{"formula": "natively oxidized Cu (modeled by Cu2O(100), 5.6 μ-OH/nm²) vs amorphous SiO2 (4.1 OH/nm²)", "case": "initial uptake of tricarbonyl(trimethylenemethane)ruthenium after the inhibitor ethanol (100 Pa; a full layer wherever it stays), P_prec = 10 Pa", "xc": "transition-state theory on optB88-vdW//r2SCAN+rVV10 (no better than guessing on published processes)", "remark": "r2SCAN+rVV10 missed its lab check on sticking probabilities; first steps on ideal surfaces, not a film's selectivity; one patch of a glass that a learned potential made; the limits are for a further step that takes 1 s or no time; the reference surface relaxed to a lower form; the slab has a lower form; this approach missed its lab check on selectivity; uptake on oxidised Cu may be too low", "lower-bound estimate of the decadic logarithm of the uptake-rate ratio of oxidised Cu to SiO2 at 250 °C": -35.1, "lower-bound estimate of the decadic logarithm of the uptake-rate ratio of oxidised Cu to SiO2 at 350 °C": -29.3, "log10(r_ox-Cu/r_SiO2) upper bound (250 °C)": -32.9, "log10(r_ox-Cu/r_SiO2) upper bound (350 °C)": -25.4}